## RhNiP [P31m], As substituting for P (3-fold site), 1 in 9
DFT (PBEsol) results
substitutional energy: 0.76 eV

## PdSe2 (palladium diselenide), slab cut parallel to the (11-20) plane, thickness ≈ 8 Å, Sn substituted for the outermost Pd
SOGGA results
remark: doubtful
work function: 4.24 eV

## MgSn4Se5 [C2/m]
optB88-vdW results
near-Fermi-level density of states (DOS, window half-width ≈ 0.4 eV): 0.055 states/eV per atom

## Mo3Ir [Pm-3n], Mo-site Zn, substituted fraction x = 1/24
optPBE-vdW results
substitutional energy: 0.37 eV

## Sc2Te3 [P-1]
DFT (PBEsol) results
length of lattice vector a: 4.039 Å
lattice constant b: 7.124 Å
lattice parameter c: 10.23 Å

## W3Ru [Pm-3n], W-site vanadium, substituted fraction x = 1/24
MS0 results
near-Fermi-level density of states (DOS, window half-width ≈ 0.4 eV): 0.916 states/eV per atom

## Föppl-structure lithium peroxide, Li-site W (site 2 of 2), substituted fraction x = 1/16
r2SCAN meta-GGA results
substitutional energy: -6.11 eV

## Zr8Sn, (110) film, about 14 Å thick ({100} on the underlying cubic axes), with Hf for the outermost Zr
HSE06 hybrid DFT results
calculated VBM–CBM gap: 0.00 eV